Computed values

When a Zr atom (in C6H16N2Zr; bonded to 2 N, and to 3 O of the surface) of the adsorbed product of the step O-H* + O-Zr(NEtMe)3* → (O)2Zr(NEtMe)2* + HNEtMe (earlier: Zr(NEtMe)4 binds at O-H and loses NEtMe as HNEtMe) on hydroxylated hexagonal La2O3(0001), with 10.0 OH per nm² (coverage 0.83 per nm²) is calculated with r2SCAN ΔSCF on r2SCAN+rVV10 geometries (remark: not checked against measurements; one of several forms of this termination; the surface is metastable, as it has a lower form; the product may have lower forms; less sure for a transition metal in a compound), the initial-state part of the Zr 3d5/2 shift (relative to Zr bonded to 4 N in gaseous Zr(NEtMe)4) is -0.88 eV.